Calculated properties

We ran r2SCAN on a (132) slab of Pd4IrSb5 (space group C2/c, No. 15) and found that its surface energy per unit area is 0.80 J/m2.
We ran r2SCAN on Pt45Y13La6 (space group R3m, No. 160) and found that its volume per atom is 18.6 Å³/atom.
When TiGe (space group Cmcm, No. 63) is calculated with r2SCAN, the volume per atom is 16.0 Å³/atom.
We ran r2SCAN+U on MnNiF4 (space group P2_1/c, No. 14) and found that its magnetization M is 0.50 μ_B/atom.
We ran r2SCAN on Ni3MnCr8 (space group C2/m, No. 12) and found that its K_0 is 128 GPa.
We ran r2SCAN on Ir2FeMn (space group Cmcm, No. 63) and found that its modulus of rigidity (G) is 74 GPa and its E-modulus is 199 GPa.
We ran r2SCAN on NaSi13C12H9 (space group P1, No. 1) and found that its formation energy per atom is -0.21 eV/atom.
When GaZn2AsS2 (space group Imm2, No. 44) is calculated with r2SCAN, the shallow-acceptor binding energy (hydrogenic effective-mass model) is 73.6 meV, the hydrogenic acceptor radius is 8.6 angstrom, the ionisation energy of a hydrogen-like donor is 19.8 meV, the effective Bohr radius of a hydrogenic donor is 35.7 angstrom and the static permittivity ε_s in the screened Coulomb potential of a point charge is 10.2.
We ran r2SCAN on Al5Ru12Zr9Cs2Sb2 (space group P-4m2, No. 115) and found that its γ (most stable face and termination) is 0.04 J/m2 and its work function ϕ of the energetically favoured termination of the easiest-to-form crystal face is 1.17 eV.
When a (100) slab of Ga3Pt2Li2Si (space group P-4m2, No. 115) is calculated with r2SCAN, the surface energy per unit area is 0.73 J/m2.
When AlCa2AsO6 (space group P2_1/c, No. 14) is calculated with DD-r2SCANH with spin-orbit coupling, the calculated energy band gap is 6.07 eV.
When K2Pd3Se4 (space group Fmmm) is calculated with r2SCAN, the calculated density is 5.08 g/cm3, the energy relative to the most stable decomposition products is -44 meV/atom and the cohesive energy E_c is 3.49 eV/atom.
We ran r2SCAN on a dilute Cu solute in Ti7C6 (space group R-3) and found that its solution energy of Cu is 2.92 eV, its dissolution energy of copper at saturation is 2.94 eV, its Cu impurity relaxation volume Ω_rel is 8.9 Å3 and its ΔH_sol(saturation) − ΔH_sol(elemental reference) is 0.02 eV.
We ran r2SCAN on Al6Hf2Na2C7 (space group P-3m1, No. 164) and found that its volume per atom is 13.4 Å³/atom.
We ran r2SCAN on Pd6ThNa (space group P4/mmm, No. 123) and found that its modulus of rigidity (G) is 41 GPa and its E-modulus is 111 GPa.
When a (11-1) slab of NiLu2Ge6 (space group C2/m, No. 12) (spin polarisation off) is calculated with r2SCAN+rVV10, the surface energy per unit area is 1.40 J/m2.
We ran r2SCAN+rVV10 on a (001) slab of Li5Cs2SbTe2 (space group I4/mmm, No. 139) and found that its VBM depth below vacuum (semi-local functional) is 1.35 eV and its electron affinity χ from a semilocal functional is -0.15 eV.
When CsTa3Te2S4 (space group Amm2) is calculated with r2SCAN, the modulus of rigidity (G) is 19 GPa and the E-modulus is 49 GPa.
We ran r2SCAN on Mo3S8 (space group P3m1, No. 156) and found that its high-frequency dielectric constant ε_∞ (r2SCAN) is 7.94.
We ran HSE06 on CuIn3Se5 (space group P1) and found that its calculated minimum vertical gap between the valence and conduction bands is 1.19 eV and its calculated fundamental gap including spin–orbit effects is 1.12 eV. Experimentally, CuIn3Se5 (phase not stated) has a band gap of 1.18 eV (ordered vacancy compound).
We ran r2SCAN on Sc2Ag3YS6 (space group P31m, No. 157) and found that its magnetization M is 0.00 μ_B/atom.
When Zn2Pd6B (space group R-3, No. 148) is calculated with r2SCAN, the magnetization M is 0.00 μ_B/atom.
When Ti3GeO8 (space group P4_122, No. 91) is calculated with an optimally tuned hybrid (PBE-based, with a spin-orbit correction), the calculated optimally tuned hybrid-functional separation between the lowest direct gap and the fundamental gap is 0.03 eV.
When Co4B6O13 (space group I-43m, No. 217) is calculated with HSE06, the calculated minimum vertical gap between the valence and conduction bands is 4.70 eV and the calculated density is 4.05 g/cm3.
We ran r2SCAN on AlIrOsHf (space group F-43m, No. 216) and found that its volume per atom is 15.4 Å³/atom.
When silver tellurite (space group P2_1/c, No. 14) is calculated with HSEsol, the calculated energy band gap is 3.14 eV.
We ran r2SCAN+U on FeCr2O4 (space group Cmcm) and found that its K_0 is 210 GPa. In experiments on FeCr2O4 (Fd-3m), the bulk modulus is 203.7 GPa (298 K, adiabatic).
When SrBaSiO4 (space group Pnma, No. 62) is calculated with HSE06, the calculated energy band gap is 5.05 eV.
We ran r2SCAN on Al7BeAg15EuB8O32 (space group P1, No. 1) and found that its K_0 is 155 GPa.
We ran r2SCAN on Mo5TaHTe8 (space group P-1, No. 2) and found that its calculated density is 7.45 g/cm3, its energy relative to the most stable decomposition products is 26 meV/atom, its cohesive energy E_c is 4.08 eV/atom and its N(E_F) is 0.37 per eV per atom.
We ran LDA on Pd5Cd (space group C2/m) and found that its formation energy per atom is -0.17 eV/atom.
When PaCu2KSe4 (space group Cm, No. 8) is calculated with r2SCAN, the calculated minimum vertical gap between the valence and conduction bands is 0.83 eV.